DFT results

4H-SiC (space group P63mc), interstitial Cl, 4H polytype, charge +1, no free-carrier scattering, 1e20 defects/cm³, averaged over directions; HSE06 (partly with r2SCAN force constants) + T-matrix and Boltzmann transport (remark: the same calculation in r2SCAN missed its lab check on dopants that give free carriers; the defect's scattering is probably a little low); lattice thermal conductivity at 300 K (free paths limited by boundaries to 20 nm) 25.7 W/(m K); lattice thermal conductivity at 300 K (free paths limited by boundaries to 100 nm) 55.4 W/(m K); lattice thermal conductivity at 300 K (free paths limited by boundaries to 1000 nm) 102 W/(m K)
m-HfO2, point defect Co_Hf, charge -2, 3 unpaired electrons, no free-carrier scattering, 1e20 defects/cm³, averaged over directions; PBEsol (partly with r2SCAN force constants) + T-matrix and Boltzmann transport (remark: the same calculation in r2SCAN missed its lab check on dopants that give free carriers; the defect's scattering is probably a little low; leaves out scattering by the defect's spin or reorientation; the host's anharmonic force constants fit less well than usual); lattice thermal conductivity at 300 K (with only the defect's force-constant change) 10.1 W/(m K)